Computed values

Compound; Case; Functional; Remark; Relative enthalpy at 298 K (vs. separated reactants) [kJ/mol]
product complex of the gas-phase protolysis NiCp(NO) + HCl → NiCl(NO) + CpH; S = 0; PW6B95-D3(BJ)//ωB97X-D3(BJ); "not checked against measurements; spin-contaminated"; 0.1